First-principles data

Compound, System, Functional, Remark, Result
"Si0.5Ge0.5(100) carrying OH on the Si and H on the Ge of each dimer, alternately on either side of the row", "reaction Ge-H* + MoCl5 → Ge-MoCl4* + HCl, in-plane cell area 1.22 nm², pressure of the gas 10 Pa", transition-state theory on r2SCAN+rVV10, this method missed its lab check on sticking probabilities; a higher saddle may lie on the way; an unconfirmed saddle; one random arrangement of the alloy; with estimated vibrations, "log10(r_net / s⁻¹) per site at 150 °C, competing reactions neglected 3.4; log10(r_net / s⁻¹) per site at 250 °C, competing reactions neglected 4.1; log10(r_net / s⁻¹) per site at 350 °C, competing reactions neglected 4.1; log10(r_net / s⁻¹) per site at 450 °C, competing reactions neglected 4.0"
"clean, unfunctionalized surface of amorphous HfO2", "tricarbonyl(trimethylenemethane)ruthenium adsorbed on a full inhibitor layer of butanethiol (bound by BuSH → C4H9S* + H*; 0.8 per nm²), surface cell area 1.19 nm²", ωB97M-V//r2SCAN+rVV10, not checked against measurements; one patch of a glass that a learned potential made, E_ads of the molecule (negative = bound) -1.18 eV
Ru(10-10) (clean surface), "reaction Hf(NMe2)4 → C8H23HfN4* + H* (by C-H scission; Hf(NMe2)4 = tetrakis(dimethylamido)hafnium) at a full inhibitor layer of aniline (bound by aniline → C6H6N* + ½ H2; 3.3 per nm²), surface cell area 0.92 nm²", r2SCAN+rVV10, "not checked against measurements; an unconfirmed saddle; r2SCAN+rVV10's magnetism here may be an artefact; the inhibitors move aside, over an unknown barrier", "TS energy relative to separated reactants 0.83 eV; TS energy on the inhibited surface relative to that on the uninhibited surface, each at its best site 5.17 eV"
OH-terminated amorphous SiO2 (4.1 OH nm⁻²), "reaction [C4H10O3P]* + Mo(PhEt)2 → [C4H10O3P]Mo(PhEt)* + PhEt (Mo(PhEt)2 = bis(ethylbenzene)molybdenum) at a full inhibitor layer of butylphosphonic acid (bound by BuPO3H2 + OH* → PC4H10O3* + H2O; 3.4 per nm²), less one molecule per cell,, in-plane cell area 1.45 nm², pressure of the gas 10 Pa", transition-state theory on optB88-vdW//r2SCAN+rVV10, not checked against measurements; no saddle was found; one patch of a glass that a learned potential made; the products lie above the transition state; the slab has a lower form; with estimated vibrations, "log10(r_net / s⁻¹) per site at 150 °C, competing reactions neglected -22.8; log10(r_net / s⁻¹) per site at 350 °C, competing reactions neglected -13.9"
"β-Si3N4(0001) with 6.0 OH and 6.0 NH per nm², carrying the product of O-H* + Ru(PhEt)(Et-chd) → O-Ru(PhEt)(Et-chd·H)*", "H2 adsorbed, in-plane cell area 1.50 nm², pressure of the gas 10 Pa", transition-state theory on rev-vdW-DF2//r2SCAN+rVV10, not checked against measurements; the slab has a lower form, "log10(θ) at adsorption-desorption equilibrium for the intact molecule, 250 °C, reactions ignored -7.6"
Pt(111) (clean surface), "reaction C6H15O3Si* → C6H14O3Si + H* at a full inhibitor layer of trimethoxy(propyl)silane (bound by Si(nPr)(OMe)3 → SiC6H15O3* + ½ H2; 1.8 per nm²), surface cell area 1.67 nm²", r2SCAN+rVV10, -, dTS(C–H) of the bond cleaved in the reaction 1.87 angstrom; dTS(C–Pt) of the bond cleaved in the reaction 2.22 angstrom; lower bound on the imaginary frequency of the transition state 434 cm⁻¹; ZPE correction to the barrier -0.17 eV
pristine C54-TiSi2(001), "H2O adsorbed on a full inhibitor layer of ethanol (bound by EtOH → C2H5O* + H*; 5.1 per nm²), surface cell area 1.57 nm²", RPBE//r2SCAN+rVV10, r2SCAN+rVV10 missed its lab check on layers' densities and losses; the reference surface relaxed to a lower form; the slab has a lower form, E_ads of the molecule (negative = bound) 0.13 eV
"bare WC(0001), ending in W versus amorphous HfO2 with 6.7 OH per nm²", "initial uptake of MoO2Cl2 with no inhibitor, 10 Pa precursor partial pressure", transition-state theory on rev-vdW-DF2//r2SCAN+rVV10 (no better than guessing on published processes), "this method missed its lab check on sticking probabilities; first steps on ideal surfaces, not a film's selectivity; one patch of a glass that a learned potential made; this approach missed its lab check on selectivity; uptake on WC(0001) may be too high", "log10 of the uptake rate ratio, WC(0001) versus HfO2, 250 °C 0.0; log10 of the uptake rate ratio, WC(0001) versus HfO2, 400 °C 0.1; log10 of the uptake rate ratio, WC(0001) versus HfO2, 550 °C 0.4"
OH-terminated amorphous Al2O3 (7.2 OH nm⁻²), "isopropoxodimethylaluminium adsorbed on a full inhibitor layer of (dimethylamino)trimethylsilane (bound by SiMe3(NMe2) + H* → SiC3H9* + C2H7N; 2.7 per nm²), surface cell area 1.11 nm²", transition-state theory on rev-vdW-DF2//r2SCAN+rVV10, not checked against measurements; one patch of a glass that a learned potential made; the slab has a lower form; with estimated vibrations, Arrhenius E_des for intact molecular desorption at 250 °C 1.00 eV; decadic logarithm of the molecular desorption rate constant in s⁻¹ at 150 °C 9.8; decadic logarithm of the molecular desorption rate constant in s⁻¹ at 250 °C 12.1
Mo(110) (clean surface), "reaction C3H4F3S* → C3H4F3* + S* at a full inhibitor layer of CF3C2H4SH (bound by CF3C2H4SH → C3H4SF3* + ½ H2; 5.9 per nm²), surface cell area 1.54 nm²", transition-state theory on r2SCAN+rVV10, "this method missed its lab check on layers' densities and losses; the loss may only thin the layer; the product can fall back, so it assumes a further step that takes 1 s; the products may lie far above their lowest places; the top and products are at different molecules of the layer; with estimated vibrations", "log10(r_net / s⁻¹) per site at 150 °C, competing reactions neglected 4.9; log10(r_net / s⁻¹) per site at 250 °C, competing reactions neglected 4.2; log10(r_net / s⁻¹) per site at 350 °C, competing reactions neglected 3.5; log10(r_net / s⁻¹) per site at 450 °C, competing reactions neglected 3.0"
"Co native oxide surface model: wurtzite CoO(0001), 5.7 OH/nm², all bridging", "reaction O-H* + Hf(NMe2)4 → O-Hf(NMe2)3* + HNMe2 (Hf(NMe2)4 = tetrakis(dimethylamido)hafnium) at a full inhibitor layer of bis(dimethylamino)dimethylsilane (bound by SiMe2(NMe2)2 + H* → SiC4H12N* + C2H7N; 2.8 per nm²), in-plane cell area 1.40 nm², pressure of the gas 10 Pa", transition-state theory on HSE06-D3(BJ)//r2SCAN+rVV10, "not checked against measurements; from a constrained structure, not a true saddle; the final products' energy is unknown; with estimated vibrations", "log10(r_net / s⁻¹) per site at 150 °C, competing reactions neglected -67.5; log10(r_net / s⁻¹) per site at 250 °C, competing reactions neglected -55.7; log10(r_net / s⁻¹) per site at 350 °C, competing reactions neglected -47.6"
W(110) (clean surface), "reaction WF6 → WF5* + F* at a full inhibitor layer of acetic acid (bound by AcOH → C2H3O2* + ½ H2; 7.4 per nm²), less one molecule per cell,, in-plane cell area 1.48 nm², pressure of the gas 10 Pa", transition-state theory on rev-vdW-DF2//r2SCAN+rVV10, "not checked against measurements; from a constrained structure, not a true saddle; the inhibitors move aside, over an unknown barrier; with estimated vibrations", "log kb (base 10, backward reaction, s⁻¹) at 400 °C 2.7"
OH-terminated a-MoO3 (4.1 OH/nm²) as a model for molybdenum native oxide, "MoCl5 adsorbed on a full inhibitor layer of acetic acid (bound by AcOH + OH* → C2H3O2* + H2O; 4.1 per nm²), in-plane cell area 1.46 nm², pressure of the gas 10 Pa", transition-state theory on rev-vdW-DF2//r2SCAN+rVV10, not checked against measurements; a structure isn't fully relaxed; one patch of a glass that a learned potential made; the reference layer relaxed to a lower form; with estimated vibrations, "log10(θ) at adsorption-desorption equilibrium for the intact molecule, 400 °C, reactions ignored -7.1"
"clean c-TaN(100), distorted", "reaction Ru(EtCp)(NC4H4) → Ru(EtCp)* + NC4H4* (Ru(EtCp)(NC4H4) = (ethylcyclopentadienyl)(pyrrolyl)ruthenium), surface cell area 1.54 nm²", optB88-vdW//r2SCAN+rVV10, not checked against measurements; a structure isn't fully relaxed; its electronic state is in doubt; the ideal slab's distortion is peculiar to this cell, E(adsorbed products) − E(separated reactants) -3.50 eV
bare TiN(100), "MoO2Cl2 adsorbed on a full inhibitor layer of 1,2-ethanedithiol (bound by ethanedithiol → C2H5S2* + ½ H2; 3.4 per nm²), 1.78 nm² cell, gas at 10 Pa", transition-state theory on optB88-vdW//r2SCAN+rVV10, "not checked against measurements; the inhibitors move aside, over an unknown barrier; the reference layer relaxed to a lower form; with estimated vibrations", "log10(θ) at adsorption-desorption equilibrium for the intact molecule, 400 °C, reactions ignored -0.9"
"OH/H-terminated Si(100)-(2×1) (one of each per dimer, all OH on the same side of the dimer row)", "reaction Si-H* + Ru(tmm)(CO)3 → Si-Ru(CO)3(tmm·H)* (Ru(tmm)(CO)3 = tricarbonyl(trimethylenemethane)ruthenium), surface cell area 1.18 nm²", r2SCAN+rVV10, "this method missed its lab check on barriers; from a constrained structure, not a true saddle", surface reaction barrier starting from the adsorbed state 1.66 eV; TS energy relative to separated reactants 1.09 eV
Co(0001) (clean surface), "reaction Ru(tmm)(CO)3 → Ru(tmm)(CO)2* + CO* (Ru(tmm)(CO)3 = tricarbonyl(trimethylenemethane)ruthenium) at a full inhibitor layer of ethanol (bound by EtOH → C2H5O* + ½ H2; 5.4 per nm²), less one molecule per cell,, in-plane cell area 1.47 nm², pressure of the gas 10 Pa", transition-state theory on r2SCAN+rVV10, "not checked against measurements; from a constrained structure, not a true saddle; the reference layer relaxed to a lower form; the top may be a constrained point on the way into the layer; with estimated vibrations", "log10 of the forward prefactor in s⁻¹ at 250 °C, with the adsorbed state as the initial state 12.8; log10 of the forward rate constant from the adsorbed state (s⁻¹) at 250 °C 3.9"
"amorphous WO3 with 4.1 OH per nm² (a model of tungsten's native oxide), carrying the product of O-H* + Ru(dmbd)(CO)3 → O-Ru(CO)3(dmbd·H)*", "reaction Ru(CO)3(dmbd·H)* + H2 → RuH(CO)3* + dmbd·H2, 1.46 nm² cell", optB88-vdW//r2SCAN+rVV10, not checked against measurements; one patch of a glass that a learned potential made; the gaseous product is hardly bound there, E(adsorbed products) − E(separated reactants) 0.37 eV
bare NiAl(110), "reaction Ru(tmm)(CO)3 → C7H5O3Ru* + H* (by C-H scission; Ru(tmm)(CO)3 = tricarbonyl(trimethylenemethane)ruthenium), 0.92 nm² cell", r2SCAN+rVV10, this method missed its lab check on barriers; a higher saddle may lie on the way, TS energy relative to separated reactants -0.88 eV
"Cu2O(100) with 5.6 bridging OH per nm² (a model of copper's native oxide), carrying the product of Mo(cht)(CO)3 → Mo(cht)(CO)2* + CO", "reaction Mo(cht)(CO)2* + H2 → MoH(CO)2(cht·H)*, in-plane cell area 1.43 nm², pressure of the gas 10 Pa", transition-state theory on r2SCAN+rVV10, "not checked against measurements; the product can fall back, so it assumes a further step that takes 1 s; the reference surface relaxed to a lower form; with estimated vibrations", "log10(r_net / s⁻¹) per site at 150 °C, competing reactions neglected -16.6; log10(r_net / s⁻¹) per site at 250 °C, competing reactions neglected -15.4; log10(r_net / s⁻¹) per site at 350 °C, competing reactions neglected -14.6; log10(r_net / s⁻¹) per site at 450 °C, competing reactions neglected -14.0"
Cu(111) (clean surface), "reaction Ru(PhEt)(Et-chd) → Ru(Et-chd)* + PhEt* (Ru(PhEt)(Et-chd) = (1-ethyl-1,4-cyclohexadiene)(ethylbenzene)ruthenium) at a full inhibitor layer of aniline (bound by aniline → C6H6N* + ½ H2; 5.4 per nm²), surface cell area 1.48 nm²", rev-vdW-DF2//r2SCAN+rVV10, "not checked against measurements; a higher saddle may lie on the way; a surface atom is drawn up, over an unknown barrier; from a constrained structure, not a true saddle", "TS energy relative to separated reactants 2.23 eV; surface reaction barrier starting from the adsorbed state 2.86 eV; TS energy on the inhibited surface relative to that on the uninhibited surface, each at its best site 2.26 eV"
Ir(111) (clean surface), "MoCl5 adsorbed on a full inhibitor layer of aniline (bound by aniline → aniline*; 1.3 per nm²), surface cell area 1.59 nm²", transition-state theory on optB88-vdW//r2SCAN+rVV10, not checked against measurements; with estimated vibrations, Arrhenius E_des for intact molecular desorption at 400 °C 3.75 eV; decadic logarithm of the molecular desorption rate constant in s⁻¹ at 250 °C -17.0; decadic logarithm of the molecular desorption rate constant in s⁻¹ at 400 °C -9.0; decadic logarithm of the molecular desorption rate constant in s⁻¹ at 550 °C -3.9
bare TiC(100) slab, "tricarbonyl(trimethylenemethane)ruthenium adsorbed, surface cell area 1.21 nm²", r2SCAN+rVV10, "not checked against measurements; a lower, reacted state exists", E_ads of the molecule (negative = bound) -1.77 eV
non-crystalline Ta2O5 (OH coverage 4.7 nm⁻²) carrying the adduct of O-H* + Ru(cymene)(chd) → O-Ru(cymene)(chd·H)*, "H2 adsorbed, surface cell area 1.27 nm²", r2SCAN+rVV10, not checked against measurements; one patch of a glass that a learned potential made; the slab has a lower form, E_ads of the molecule (negative = bound) -0.14 eV
"bare NiSi(010), in the setting Pnma, whose b is the shortest axis", "reaction RuCp2 → Ru(C5H5)* + C5H5* (RuCp2 = bis(cyclopentadienyl)ruthenium), 1.13 nm² cell", optB88-vdW//r2SCAN+rVV10, r2SCAN+rVV10 missed its lab check on barriers; a higher saddle may lie on the way; a structure isn't fully relaxed; crowded by its periodic images; the path was followed in a higher electronic state; the slab has a lower form, TS energy relative to separated reactants -0.61 eV